First-principles data

Within DFT (r2SCAN), ScPdZn (Cmcm) is found to have a TCR at 300 K of 0.36 % per K, a ρ(77 K) of 2.9 μΩ-cm, a lowest 8 nm nanowire resistivity among the three axes at 300 K of 23 μΩ-cm, a 300 K current-weighted mean free path of conduction electrons of 8.0 nm, a Drude momentum relaxation time at 300 K of 12 fs and a κ_e (Wiedemann–Franz, 300 K) of 42 W/m·K.
Within DFT (r2SCAN), BaCuIn2Ge (I4mm) is found to have a TCR at 300 K of 0.35 % per K, a ρ(77 K) of 4.0 μΩ-cm, a lowest 8 nm nanowire resistivity among the three axes at 300 K of 33 μΩ-cm, a 300 K current-weighted mean free path of conduction electrons of 11 nm, a Drude momentum relaxation time at 300 K of 13 fs and a κ_e (Wiedemann–Franz, 300 K) of 35 W/m·K.
BaPd2Si2 (Cmcm) was studied in DFT (r2SCAN), where its TCR at 300 K equals 0.36 % per K, its ρ(77 K) equals 5.0 μΩ-cm, its lowest 8 nm nanowire resistivity among the three axes at 300 K equals 42 μΩ-cm, its 300 K current-weighted mean free path of conduction electrons equals 9.2 nm, its Drude momentum relaxation time at 300 K equals 14 fs and its κ_e (Wiedemann–Franz, 300 K) equals 24 W/m·K.
Within PBEsol+SOC, BaAuZn2Ge (I4mm) is found to have a TCR at 300 K of 0.35 % per K, a ρ(77 K) of 4.2 μΩ-cm, a lowest 8 nm nanowire resistivity among the three axes at 300 K of 31 μΩ-cm, a 300 K current-weighted mean free path of conduction electrons of 8.4 nm, a Drude momentum relaxation time at 300 K of 9.9 fs and a κ_e (Wiedemann–Franz, 300 K) of 36 W/m·K.
D019 Ti3Al was studied in DFT (r2SCAN), where its TCR at 300 K equals 0.39 % per K, its ρ(77 K) equals 5.5 μΩ-cm, its lowest 8 nm nanowire resistivity among the three axes at 300 K equals 39 μΩ-cm, its 300 K current-weighted mean free path of conduction electrons equals 6.0 nm, its Drude momentum relaxation time at 300 K equals 19 fs and its κ_e (Wiedemann–Franz, 300 K) equals 14 W/m·K.
Ta2PdS6 (C2/m) was studied in PBEsol+SOC, where its TCR at 300 K equals 0.37 % per K, its ρ(77 K) equals 12 μΩ-cm, its lowest 8 nm nanowire resistivity among the three axes at 300 K equals 37 μΩ-cm, its 300 K current-weighted mean free path of conduction electrons equals 6.5 nm, its Drude momentum relaxation time at 300 K equals 13 fs and its κ_e (Wiedemann–Franz, 300 K) equals 9.1 W/m·K.
Within DFT (r2SCAN), Ca4PtGa3 (Pmm2) is found to have a TCR at 300 K of 0.35 % per K, a ρ(77 K) of 8.9 μΩ-cm, a lowest 8 nm nanowire resistivity among the three axes at 300 K of 39 μΩ-cm, a 300 K current-weighted mean free path of conduction electrons of 5.1 nm, a Drude momentum relaxation time at 300 K of 9.2 fs and a κ_e (Wiedemann–Franz, 300 K) of 16 W/m·K.
Within DFT (r2SCAN), Sc2RuAg (P4/mmm) is found to have a TCR at 300 K of 0.36 % per K, a ρ(77 K) of 2.1 μΩ-cm, a lowest 8 nm nanowire resistivity among the three axes at 300 K of 12 μΩ-cm, a 300 K current-weighted mean free path of conduction electrons of 11 nm, a Drude momentum relaxation time at 300 K of 16 fs and a κ_e (Wiedemann–Franz, 300 K) of 63 W/m·K.